DFT results

compound	symmetry	functional	energy difference between the n-type and p-type doping limits [eV]
Zn2PCl	I-42d	derived from HSE06, and from the study of doping limits (r2SCAN, against HSE06's band edges)	0.99